Computed values

Q: What does PBEsol on r2SCAN+rVV10 geometries give for BaZrO3 in its perovskite form ((001)-oriented film under -1% biaxial strain, space group I4/mcm, pseudocubic setting with a ≤ b) (remark: not checked against measurements)?
A: The mean Ba Born charge Z* parallel to a is 2.72 e, the mean Ba BEC along b is 2.72 e, the average Born effective charge of Ba along the c axis is 2.79 e, the mean Zr Born charge Z* parallel to a is 6.15 e, the mean Zr BEC along b is 6.15 e and the average Born effective charge of Zr along the c axis is 6.01 e.

Task: estimate the ωB97M-V with measured sublimation enthalpies and rev-vdW-DF2's formation energy of the solid result for the reaction Ir(C2H4)2Cp(g) + 4 AlH(CH3)2(g) → IrAl(s) + AlCp(g) + 2 Al(CH3)3(g) + 2 C2H4(g) + H2(g) + 2 CH4(g) (remark: this method missed its lab check).
Answer: Δ_rH(298 K) -3.95 eV

Task: estimate the ωB97M-V//r2SCAN+rVV10 result for the etch step *OH + *OH → *O + H2O(g) (H2O forming from OH and a neighbouring OH; once the site has reacted with 2 HCl) on bare wurtzite ZnO(10-10) (1.34 nm² cell) (remark: not checked against measurements; a better way to the gas may need less; the initial surface may have a lower form).
Answer: overall barrier height with desorption, max(E_j − E_i) for state j after state i 2.35 eV

Q: What does DD-PBE0 on HSE06 geometries give for a vacant Zn site adjacent to W incorporated on the In sublattice in indium gallium zinc oxide InGaZnO4 (P2/m, no. 10) (Ga and Zn ordered in rows, charge +2, spin 1/2, on the In site with 6 O at a mean 2.19 Å, about C1 symmetry, nucleus: Zn with 4 O at 1.97 to 2.00 Å, 2.0 Å from the atom with the most spin) (remark: not fully relaxed)?
A: The zinc-67 nuclear quadrupole coupling constant (NQCC) is 10.5 MHz and the Voronoi spin population of the atom is 0.000 electrons.

Task: estimate the r2SCAN+rVV10 result for a top In atom (originally bonded to 5 O) carrying 1 dmae (the surface has 1 H on its O atoms; dmae = 2-dimethylaminoethoxide) on bare bixbyite In2O3(111) (1.78 nm² cell).
Answer: In Bader charge 1.93 e, total Bader charge of the ligands -0.63 e, outward displacement of the In atom 0.10 Å, shortest In-surface bond distance, d_min 2.13 Å and number of remaining In–surface bonds 5

Task: estimate the DD-PBE0 result for interstitial Cl in amorphous In-Ga-Zn-O with an In:Ga:Zn atomic ratio of 2:1:2 (vs. ½Cl2, Fermi level set to the CB edge, relaxed site structure for q = -1: twofold-coordinated chloride, r(Cl–Zn) = 2.33 Å and r(Cl–In) = 2.78 Å) (remark: a learned potential made the glass; not checked against measurements; one site in one model).
Answer: E_f (q = -1) -1.44 eV

Task: estimate the DFT (r2SCAN) result for an In atom (bonded to 6 O; 3.68 Å from the defect) at interstitial H (charge -1; as a hydroxyl; nearest metals Zn at 2.4 Å, In at 2.6 Å, In at 2.6 Å, In at 3.0 Å and In at 3.0 Å) in amorphous oxide with a metal composition of In:Ga:Zn = 4:2:3 (remark: not checked against measurements; a learned potential made the glass; it may ionize in a larger cell; metals trap two of the electrons, and in HSE06 such forms are almost never as stable as charge +1; includes a lasting rearrangement of the glass; without the cell's charged background, about 0.2 eV higher per unit of positive charge; with the core hole its sign may differ).
Answer: In 1s binding energy shift in the initial-state approximation, relative to the In mean in the pristine film -0.28 eV and initial-state indium 1s core-electron binding energy minus that of the same atom without the defect -0.23 eV

Q: What does HSE06-D3(BJ)//r2SCAN+rVV10 give for the etch reaction YF3(s) + 3 C2H6(g) → Y(C2H5)3(g) + 3 HF(g) of crystalline YF3 (Pnma) (remark: only r2SCAN+rVV10 has a lab check's verdict)?
A: The ΔE_rxn per atom removed (overall reaction) is 12.42 eV.

Q: What does scalar-relativistic r2SCAN give for a single gas-phase pair of neutral Cs and Tl atoms (μ < 0 if Tl is δ−, lowest-energy electronic solution found)?
A: The dipole moment at R = 0.4 Å is -1.47 D, the dipole moment at R = 0.45 Å is -2.06 D, the dipole moment at R = 0.5 Å is -2.05 D, the dipole moment at R = 0.6 Å is -2.39 D, the dipole moment at R = 0.7 Å is -0.58 D and the dipole moment at R = 0.8 Å is 1.42 D.

Q: What does optB88-vdW//rev-vdW-DF2 give for CH3C(C)CH* → CH3C(C)C* + H* on Ni(111) (remark: the same calculation in rev-vdW-DF2 missed its lab check)?
A: The E_TS − E_IS, with the adsorbed reactant as initial state is 0.80 eV.

Q: What does HSE06 on r2SCAN geometries give for interstitial H (charge 0; as H on metal; nearest metals Zn at 1.7 Å, Zn at 1.8 Å, Zn at 2.1 Å, Zn at 3.0 Å and Zn at 3.1 Å) in amorphous indium zinc oxide with an atomic In:Zn ratio of 1:5 (remark: not checked against measurements; a learned potential made the glass; the structure isn't a minimum in HSE06; this form is never the stable one in HSE06)?
A: The rms width of the whole ESR spectrum from In, Ga and H hyperfine coupling is 10.9 mT, the standard deviation of the full EPR spectrum due to In, Ga and H hyperfine splittings excluding the largest-contributing nucleus is 2.3 mT and the spin participation number divided by the number of atoms in the cell (N ≈ 150) is 0.060.

Q: What does DD-PBE0 + transition-state theory with r2SCAN prefactors give for a V_O+2H complex in a-InGaZnO (In:Ga:Zn = 2:1:3) (mean of the values at the individual sites) (remark: a learned potential made the glass; not checked against measurements)?
A: The log10 hopping rate [s⁻¹], easiest (lowest-E_a) H hop among metals, charge 0, 100 °C is 2.1, the log10 hopping rate [s⁻¹], easiest (lowest-E_a) H hop among metals, charge 0, 250 °C is 5.2 and the log10 hopping rate [s⁻¹], easiest (lowest-E_a) H hop among metals, charge 0, 400 °C is 7.0.

Task: estimate the r2SCAN-D4//rev-vdW-DF2 result for gaseous ReC5O5 in the saturated vapor over solid Re2(CO)10 (crystal of discrete molecules packed in C2/c, 2 f.u. in the primitive cell) (remark: the same calculation in rev-vdW-DF2 missed its lab check on differences between like compounds; melting and decomposition are ignored; this method overstates metal-organics' vapor pressures, on average over tenfold).
Answer: molar fraction at a saturation vapour pressure of 1 Torr 3.2e-11

Q: What does DFT (r2SCAN) give for interstitial N at the (101)[010] symmetric tilt grain boundary in θ-CuAl2 (4.34 solute atoms per nm²) (remark: a lower structure of the clean boundary exists)?
A: The minimum N-Al internuclear distance is 1.83 Å and the expansion normal to the boundary relative to the clean boundary is 0.04 Å.

Task: estimate the LAK ΔSCF on r2SCAN geometries result for an In atom (with a share of the trapped electrons; neighbours O at 2.20, 2.21, 2.22, 2.30 and 2.45 Å; nearest metal Ga at 2.71 Å; 1.98 Å from the defect) at an O vacancy (charge 0; the missing O was bonded to 1 In, 1 Ga and 2 Zn; nearest metals Ga at 1.5 Å, In at 2.0 Å, Zn at 2.1 Å, Zn at 2.8 Å and Zn at 2.9 Å) in amorphous In-Ga-Zn oxide (In:Ga:Zn = 5:1:6) (remark: not checked against measurements; a learned potential made the glass).
Answer: In 3d core-level binding energy shift relative to the In average in the defect-free film -0.27 eV

Task: estimate the r2SCAN+rVV10 result for polar orthorhombic (Pca21) ZrO2 with Ta on 6.25% of the cation sites and N on 3.12% of the anion sites (stress-free, one quasi-random Zr30Ta2O62N2 cell).
Answer: crystal volume per cation-sublattice site 33.76 Å3 and average anion off-centering along the polar direction, relative to the fluorite sites 0.284 Å